According to SevenNet-l3i5 (machine-learned potential), ScRb2CsP2O8 (space group P-3m1, No. 164) (remark: without LO-TO splitting) has a highest Γ-point phonon frequency of 1078 cm-1.

At the r2SCAN+D3(BJ) level, ordered KLiSe0.5Te0.5 (space group P4mm, No. 99) (uniaxial strain ε = -2.4% along [110]) shows a low-frequency dielectric constant of 7.6.

According to HSE06, HfY3Mg2 (space group P4/mmm, No. 123) has a calculated bandgap energy of 0.00 eV.

At the AM05 level, L12 Ni3Pt (space group Pm-3m, No. 221) (+2% biaxial strain parallel to (110), zero out-of-plane strain) shows a magnetic moment per atom of 0.59 μB/atom. Experimentally, unstrained Ni3Pt (Cu3Au type (L1_2), ordered, Pm-3m) has a saturation moment per atom of 0.38 μB (annealed, ordered; extrapolated to 0 K).

According to PET-OMAD-S (machine-learned potential), full-Heusler Ru2TiSi (remark: without LO-TO splitting) has a highest Γ-point phonon frequency of 303 cm-1.

According to OFR2, VB (vanadium monoboride) (space group I41/amd, No. 141) (remark: doubtful: it includes the strain energy of another functional's geometry) has a formation enthalpy of -0.87 eV per atom. Measurements on VB (Cmcm) find a formation enthalpy of -138.49 kJ/mol (298 K).

At the PBEsol level, ZnN6 (space group C2) (-2.4% biaxial strain in the (001) plane) shows an atomic volume of 13.7 Å³ per atom.

At the optPBE-vdW level, Hg3K6O (space group C2/m, No. 12) (at a pressure of 1 GPa) shows a calculated bandgap energy of 0.00 eV.